DFT results

When gold impurity at the CSL Σ3 (111)[1-10] symmetric tilt boundary in face-centred cubic copper (Γ = 1/0.66 atoms/nm²) is calculated with DFT (PBEsol) (remark: the same calculation in r2SCAN missed its lab check), the segregation energy from a substitutional site in bulk Cu (negative if bound) (most stable site) is 0.00 eV.
We ran r2SCAN meta-GGA on a Ga atom (bonded to 5 O at 1.87 to 2.18 Å) in Ga-Zn-O in the amorphous phase (Ga:Zn at. ratio 5:1) (pristine, quenched model 5) (remark: such values missed their lab check; a learned potential made the glass) and found that its quadrupole coupling C_Q of ⁷¹Ga is -20.2 MHz and its field-gradient asymmetry η is 0.77.
When the scission of the Si-N bond of Si(NHSiH3)(OH)2-NHSiH3 (a Si3N4 model cluster) by H2PO4⁻ in aqueous solution (with 3 extra explicit water molecules and 1 M etchant, via an associative route) is calculated with PBE0-D3(BJ)/SMD//B3LYP-D4 (remark: this method missed its lab check; ωB97M-V's Si-N barriers are far below those from measured etch rates), the Gibbs energy barrier at 25 °C (largest rise from the reactants or any minimum reached first) is 54.8 kJ/mol and the log10 of the Eyring rate per bond in s⁻¹ (25 °C, 1 mol/L of etchant) is 3.2.
We ran PBEsol on HSE06 geometries on the complex formed by interstitial silicon and bismuth on a lattice site in diamond cubic elemental silicon (charge 0, spin 1/2, about Cs symmetry, nucleus: Si with 4 Si at 2.29 to 2.36 Å, 3.69 Å from the atom with the most spin, mean of 2 alike) and found that its net spin on the atom (in its Voronoi cell) is 0.018 electrons.
When the reaction ScCp3* → Sc(cyclo[CCHCHCHCH])Cp2* + H* on Sc/Si-terminated ScSi(010) (axes c < a < b) is calculated with optB88-vdW//rev-vdW-DF2 (remark: this method puts whole depositions too far uphill; an adsorbate's ring lies on the surface, and has nearly left its metal), the reaction energy (each species adsorbed separately) is -0.83 eV.
When subsurface interstitial N under the ferromagnetic Ni(111) surface (weakest-bound N at 4.2 atoms/nm² (2/cell), most stable site at 2.15–4.3 Å depth, others still adsorbed) is calculated with BEEF-vdW on rescaled rev-vdW-DF2 geometries (remark: the same calculation in rev-vdW-DF2 missed its lab check on pure metals), the energy relative to N on the surface is 0.86 eV.
We ran PBEsol on rescaled r2SCAN geometries on interstitial O in Ti3SiC2 [P63/mmc] (O takes a site of C and pushes that atom out, under 1 bar of O2, if no compound forms) (remark: not checked against measurements; the lowest interstitial has a host atom off its site, which may take a high barrier to reach; beyond the dilute limit, so only a formal value) and found that its log10 of the solubility in O atoms per host atom (100 °C) is 30.9, its log10 of the solubility in O atoms per host atom (400 °C) is 15.1 and its log10 of the solubility in O atoms per host atom (800 °C) is 7.8.
We ran r2SCAN meta-GGA on the complex formed by substitutional silicon on the yttrium site and substitutional aluminum on the yttrium site in cubic yttrium(III) oxide (charge +1, C1 symmetry, local vibrational mode: the 5th highest of 5, mostly of atoms other than the defect's Si and Al) (remark: its lab check passed, but had no case like this; may lie within the host's longitudinal optical band) and found that its harmonic wavenumber is 648 cm-1.